DFT results

## Cl5 Rb2 S1 Ta1 (#107), point defect Sb_S, substitution level 1/4
r2SCAN results
net spin magnetisation per cell: 1 μB
largest atomic spin magnetic moment: 0.382 μB

## Ba3 In2 O5 Se1 (#123), neutral point defect Va_Ba (12-fold site), 33-atom simulation cell, with respect to the elemental phases
r2SCAN results
defect formation energy: 8.07 eV

## Hf1 N6 Ti1 Zr4 (#156), point defect Sn_Zr (site 1 of 4), substitution level 1/16
r2SCAN+rVV10+SOC results
density of states within about 0.4 eV of the Fermi energy: 0.347 states/eV per atom

## Bi2 O1 Sr3 (#63), (110)-oriented surface, 3.8 Å thick
SevenNet-0 (machine-learned potential) results
surface energy: 0.49 J m-2